| Compound | Case | Functional | Remark | Harmonic wavenumber [cm-1] |
|---|---|---|---|---|
| α-cristobalite SiO2(101) slab bearing 4.9 single silanols (≡Si-OH) per square nanometer of surface | band of the Si-O stretch of O bonded to Si and Zn (mixed with the Zn-O stretch of O bonded to Si and Zn; one mode per cell) at the reacting site before the step Zn-O-H* + Hf(NMe2)4 → Zn-O-Hf(NMe2)3* + HNMe2 (earlier: ZnMe2 binds at O-H and loses Me as CH4, then H2O replaces the grafted group's Me with OH, releasing CH4), cell area 1.6 nm² | rev-vdW-DF2 | such values missed their lab check in r2SCAN+rVV10 | 1041 |